Simulation summary

| Compound | Symmetry | Case | Functional | Remark | Surface formation energy [J/m2] |
|---|---|---|---|---|---|
| Cd₃Hg₂S₂Te₃(112̄0) | R3m | thickness t = 8.8 Å | DFT-PBEsol | - | 0.19 |
| Pt-Ag compound Pt₇Ag₅ | P2/m | (100)-oriented surface, thickness t = 17.8 Å | r2SCAN+SOC | doubtful: it includes the strain energy of another functional's geometry | 1.74 |